Calculated properties

- amorphous Ga-Zn-O with Ga:Zn = 1:2, O atom (bonded to 1 Ga and 2 Zn at 1.81 to 2.10 Å), defect-free, quenched sample 4: r2SCAN with semicore states (remark: such values missed their lab check; a learned potential made the glass) nuclear quadrupole coupling constant C_Q of ¹⁷O -2.68 MHz
- amorphous In-Zn-O with In:Zn = 1:2, O atom (bonded to 2 In and 2 Zn; 2.80 Å from the defect) at an O vacancy holding two H (charge +2; as one H on metal and a hydroxyl; the missing O was bonded to 1 In and 3 Zn; nearest metals Zn at 1.9 Å, Zn at 2.0 Å, In at 2.2 Å, Zn at 2.2 Å and Zn at 2.8 Å): r²SCAN (remark: such values missed their lab check; a learned potential made the glass; the sign means little, as η is near 1) nuclear quadrupole coupling constant C_Q of ¹⁷O 2.73 MHz, quadrupole asymmetry parameter η 0.98
- amorphous In-Ga-O with In:Ga = 1:5, O atom (bonded to 3 Ga; 3.66 Å from the defect) at interstitial H (charge +1; as a hydroxyl; nearest metals Ga at 2.3 Å, Ga at 2.5 Å, Ga at 2.7 Å, In at 2.9 Å and In at 3.1 Å): r²SCAN (remark: such values missed their lab check; a learned potential made the glass) nuclear quadrupole coupling constant C_Q of ¹⁷O 3.93 MHz, quadrupole asymmetry parameter η 0.45
- a-InGaZnO (In:Ga:Zn = 1:4:1), O atom (bonded to 3 Ga and 1 Zn; 3.29 Å from the defect) at interstitial H (charge +1; as a hydroxyl; nearest metals Zn at 2.5 Å, Ga at 2.6 Å, In at 2.6 Å, Ga at 2.8 Å and Ga at 2.8 Å): HSE06 on r2SCAN geometries (remark: such values missed their lab check; a learned potential made the glass; includes a lasting rearrangement of the glass) nuclear quadrupole coupling constant C_Q of ¹⁷O 3.82 MHz
- a-InGaZnO (In:Ga:Zn = 3:1:1), O atom (bonded to 2 In and 1 Zn; to 3 In and 1 Zn without the defect; 3.88 Å from the defect) at interstitial H (charge +1; as a hydroxyl; nearest metals Zn at 2.4 Å, Zn at 2.4 Å, In at 2.7 Å, In at 2.9 Å and Ga at 3.0 Å): HSE06 on r2SCAN geometries (remark: such values missed their lab check; a learned potential made the glass; the sign means little, as η is near 1) nuclear quadrupole coupling constant C_Q of ¹⁷O -4.42 MHz
- amorphous Ga-Zn-O with Ga:Zn = 5:1, O atom (bonded to 3 Ga; 2.80 Å from the defect) at an O vacancy (charge +2; the missing O was bonded to 3 Ga; nearest metals Ga at 2.0 Å, Ga at 2.1 Å, Ga at 2.7 Å, Ga at 2.7 Å and Zn at 3.2 Å): r²SCAN (remark: such values missed their lab check; a learned potential made the glass) nuclear quadrupole coupling constant C_Q of ¹⁷O 6.19 MHz, quadrupole asymmetry parameter η 0.47
- amorphous Ga-Zn oxide (Ga:Zn = 2:1), O atom (bonded to 2 Ga and 1 Zn at 1.81 to 1.99 Å) (the higher in coupling of 2 such), defect-free, quenched sample 6: r2SCAN with semicore states (remark: such values missed their lab check; a learned potential made the glass; the sign means little, as η is near 1) nuclear quadrupole coupling constant C_Q of ¹⁷O 4.33 MHz
- a-InGaZnO (In:Ga:Zn = 2:1:3), O atom (bonded to 2 In and 2 Zn; 3.70 Å from the defect) at an O vacancy (charge +2; the missing O was bonded to 3 In and 1 Zn; nearest metals Zn at 2.1 Å, In at 2.2 Å, In at 2.4 Å, In at 2.6 Å and In at 3.5 Å): LAK on r2SCAN geometries (remark: such values missed their lab check; a learned potential made the glass; includes a lasting rearrangement of the glass) nuclear quadrupole coupling constant C_Q of ¹⁷O -2.55 MHz
- amorphous In-Ga-O with In:Ga = 3:1, O atom (bonded to 3 In; 2.91 Å from the defect) at interstitial H (charge -1; as H on metal; nearest metals In at 1.9 Å, In at 2.0 Å, Ga at 2.7 Å, In at 3.2 Å and In at 3.2 Å): HSE06 on r2SCAN geometries (remark: such values missed their lab check; a learned potential made the glass; usually not the lowest form at this charge; includes a lasting rearrangement of the glass) nuclear quadrupole coupling constant C_Q of ¹⁷O 4.82 MHz
- amorphous InGaZnO4 (cooled at 270 K/ps), O atom (bonded to 2 Ga and 1 Zn; 2.64 Å from the defect) at an O vacancy with one H 2.1 Å away (charge -1; as H on metal; the missing O was bonded to 1 Ga and 3 Zn; the metals nearest to the vacant site are Ga at 1.7 Å, Zn at 1.8 Å, Zn at 2.0 Å, Zn at 2.6 Å and Zn at 2.7 Å): r²SCAN (remark: such values missed their lab check; a learned potential made the glass; it may ionize in a larger cell; metals trap two of the electrons, and in HSE06 such forms are almost never as stable as charge +1; includes a lasting rearrangement of the glass) nuclear quadrupole coupling constant C_Q of ¹⁷O -4.50 MHz, quadrupole asymmetry parameter η 0.71
- a-InGaZnO (In:Ga:Zn = 2:1:1), O atom (bonded to 2 In, 1 Ga and 1 Zn at 1.95 to 2.30 Å) (the lower in coupling of 2 such), defect-free, quenched sample 8: r2SCAN with semicore states (remark: such values missed their lab check; a learned potential made the glass; the sign means little, as η is near 1) nuclear quadrupole coupling constant C_Q of ¹⁷O -1.96 MHz
- a-InGaZnO (In:Ga:Zn = 2:3:1), O atom (bonded to 2 In, 1 Ga and 1 Zn at 1.83 to 2.22 Å), defect-free, quenched sample 8: LAK on r2SCAN geometries (remark: such values missed their lab check; a learned potential made the glass; the sign means little, as η is near 1) nuclear quadrupole coupling constant C_Q of ¹⁷O 2.33 MHz
- amorphous In-Zn oxide (In:Zn = 2:1), O atom (bonded to 4 In; 3.71 Å from the defect) at an O vacancy holding one H (charge +1; as H on metal; the missing O was bonded to 2 In and 2 Zn; nearest metals Zn at 1.8 Å, Zn at 2.0 Å, In at 2.1 Å, In at 3.0 Å and In at 3.7 Å): LAK on r2SCAN geometries (remark: such values missed their lab check; a learned potential made the glass; includes a lasting rearrangement of the glass) nuclear quadrupole coupling constant C_Q of ¹⁷O 2.92 MHz
- a-InGaZnO (In:Ga:Zn = 4:1:1), O atom (bonded to 2 In and 1 Ga; 3.98 Å from the defect) at an O vacancy with one H 3.5 Å away (charge -1; as H on metal; the missing O was bonded to 2 In and 1 Ga; the metals nearest to the vacant site are In at 1.7 Å, In at 1.8 Å, In at 2.1 Å, In at 3.0 Å and In at 3.6 Å): LAK on r2SCAN geometries (remark: such values missed their lab check; a learned potential made the glass; it may ionize in a larger cell; metals trap two of the electrons, and in HSE06 such forms are almost never as stable as charge +1) nuclear quadrupole coupling constant C_Q of ¹⁷O 4.55 MHz
- amorphous In-Ga-Zn oxide (In:Ga:Zn = 10:1:1), O atom (bonded to 3 In; 2.98 Å from the defect) at an O vacancy holding two H (charge +2; as one H on metal and a hydroxyl; the missing O was bonded to 3 In and 1 Ga; nearest metals Ga at 1.8 Å, In at 2.2 Å, In at 2.5 Å, In at 2.8 Å and In at 3.6 Å): HSE06 on r2SCAN geometries (remark: such values missed their lab check; a learned potential made the glass; includes a lasting rearrangement of the glass) nuclear quadrupole coupling constant C_Q of ¹⁷O 4.05 MHz
- amorphous In-Ga-O with In:Ga = 2:1, O atom (bonded to 2 In and 2 Ga at 1.90 to 2.28 Å), defect-free, quenched sample 8: LAK on r2SCAN geometries (remark: such values missed their lab check; a learned potential made the glass) nuclear quadrupole coupling constant C_Q of ¹⁷O -3.43 MHz
- a-InGaZnO (In:Ga:Zn = 3:2:1), O atom (bonded to 1 In, 1 Ga and 2 Zn at 1.84 to 2.21 Å), defect-free, quenched sample 3: r2SCAN with semicore states (remark: such values missed their lab check; a learned potential made the glass) nuclear quadrupole coupling constant C_Q of ¹⁷O 1.89 MHz
- amorphous In-Ga oxide (In:Ga = 1:2), O atom (bonded to 3 Ga; 3.78 Å from the defect) at interstitial H (charge +1; as a hydroxyl; nearest metals Ga at 2.4 Å, Ga at 2.5 Å, In at 3.0 Å, Ga at 3.2 Å and Ga at 3.3 Å): LAK on r2SCAN geometries (remark: such values missed their lab check; a learned potential made the glass; includes a lasting rearrangement of the glass) nuclear quadrupole coupling constant C_Q of ¹⁷O 4.02 MHz
- amorphous In-Zn-O with In:Zn = 5:1, O atom (bonded to 3 In and 1 Zn at 1.98 to 2.35 Å), defect-free, quenched sample 5: r2SCAN with semicore states (remark: such values missed their lab check; a learned potential made the glass) nuclear quadrupole coupling constant C_Q of ¹⁷O -2.80 MHz
- amorphous Ga-Zn-O with Ga:Zn = 1:5, O atom (bonded to 4 Zn at 1.96 to 2.03 Å), defect-free, quenched sample 5: LAK on r2SCAN geometries (remark: such values missed their lab check; a learned potential made the glass) nuclear quadrupole coupling constant C_Q of ¹⁷O -1.69 MHz
- Ga2O3 (amorphous), O atom (bonded to 3 Ga; 2.11 Å from the defect) at interstitial H (charge +1; as a hydroxyl; nearest metals Ga at 2.4 Å, Ga at 2.5 Å, Ga at 2.7 Å, Ga at 3.0 Å and Ga at 3.5 Å): r²SCAN (remark: such values missed their lab check; a learned potential made the glass; includes a lasting rearrangement of the glass) nuclear quadrupole coupling constant C_Q of ¹⁷O -4.07 MHz, quadrupole asymmetry parameter η 0.54
- amorphous In-Ga-Zn oxide (In:Ga:Zn = 1:3:2), O atom (bonded to 1 Ga and 2 Zn; 3.28 Å from the defect) at interstitial H (charge +1; as a hydroxyl; nearest metals Ga at 2.3 Å, Zn at 2.4 Å, Zn at 2.4 Å, Ga at 2.7 Å and Zn at 2.7 Å): HSE06 on r2SCAN geometries (remark: such values missed their lab check; a learned potential made the glass) nuclear quadrupole coupling constant C_Q of ¹⁷O 5.61 MHz
- amorphous In-Zn-O with In:Zn = 1:3, O atom (bonded to 1 In and 2 Zn; 2.79 Å from the defect) at an O vacancy (charge 0; the missing O was bonded to 2 In and 2 Zn; nearest metals In at 1.5 Å, In at 2.0 Å, Zn at 2.5 Å, Zn at 2.9 Å and Zn at 3.0 Å): r²SCAN (remark: such values missed their lab check; a learned potential made the glass; includes a lasting rearrangement of the glass) nuclear quadrupole coupling constant C_Q of ¹⁷O 3.48 MHz, quadrupole asymmetry parameter η 0.79
- a-InGaZnO (In:Ga:Zn = 1:3:6), O atom (bonded to 1 Ga and 2 Zn; 2.95 Å from the defect) at interstitial H (charge -1; as H on metal; nearest metals Ga at 1.6 Å, Ga at 2.0 Å, Ga at 2.9 Å, In at 3.0 Å and Zn at 3.3 Å): r²SCAN (remark: such values missed their lab check; a learned potential made the glass; usually not the lowest form at this charge) nuclear quadrupole coupling constant C_Q of ¹⁷O 3.82 MHz, quadrupole asymmetry parameter η 0.42